Q: What does DFT (r2SCAN) give for the (01$\bar{1}$2) facet of SrLaCu$_{2}$Si$_{2}$ (P$\bar{3}$m1, trigonal) (Cu-terminated, with Si beneath)?
A: The electron work function is 3.52 eV.